- amorphous In-Ga-O with In:Ga = 1:1, In atom (bonded to 5 O; to 6 O without the defect; 2.31 Å from the defect) at an O vacancy holding one H (charge +1; as H on metal; the missing O was bonded to 1 In and 2 Ga; nearest metals Ga at 1.9 Å, In at 2.3 Å, Ga at 2.8 Å, In at 3.5 Å and In at 3.6 Å): r2SCAN (remark: such values missed their lab check, which had only other elements; a learned potential made the glass) quadrupole coupling C_Q of ¹¹⁵In 357 MHz, field-gradient asymmetry η 0.36
- hydrogen-passivated Ge(100)-2×1 surface with a single H on every dimer atom, surface Ge atom (bonded to 3 Ge, and to Al of the adsorbate; 0.1 Å above the adsorbate-free surface's top heavy atom) beside the adsorbed product of the step Ge-H* + AlMe3 → Ge-AlMe2* + CH4, coverage 0.78 × 10¹⁴ cm⁻²: PBEsol ΔSCF on r2SCAN+rVV10 geometries (remark: its lab check passed, but had no case like this; a 3p hole stands in for the 3d one; the product may have lower forms) core-level Ge 3d5/2 binding energy (from the vacuum level of the adsorbate-free surface, calibrated to one measured line) 33.47 eV, core-level Ge 3d5/2 binding-energy shift (relative to the substrate's own line) -0.23 eV
- monoclinic hafnia, H–Si defect pair (H_{i}–Si_{Hf}), M_tot = 1 μ_B at q = 0, M_tot = 0 μ_B at q = -1: r2SCAN (remark: one charge is never the lowest (negative U); such values missed their lab check) relaxation energy (charge -1, from the geometry of charge 0) 2.63 eV
- reaction Mo(cyclo[C(CH2)CHCHCHCHCH])(PhMe)* → Mo(PhMe)* + cyclo[C(CH2)CHCHCHCHCH]* on Mo(110) precovered with 9.1 O per nm², surface cell area 1.75 nm²: harmonic transition-state theory on RPBE//rev-vdW-DF2 (remark: the saddle has no imaginary mode on a rigid slab; the saddle is mainly another motion than the bond's breaking) log10 of the forward rate constant in s⁻¹ (200 °C) 10.5, log10 of the forward rate constant in s⁻¹ (300 °C) 10.9, log10 of the forward rate constant in s⁻¹ (400 °C) 11.1, log10 of the backward rate constant in s⁻¹ (300 °C, per site at unit coverages) 2.6